{"compound": "VReTe4", "space_group": "P-6m2", "system": "P = 3 GPa", "method": "HSEsol", "maximum local spin moment [μB]": 1.713}
{"compound": "Ca2NiB2O6", "space_group": "P2_1/c", "method": "PBE+U", "maximum local spin moment [μB]": 1.770}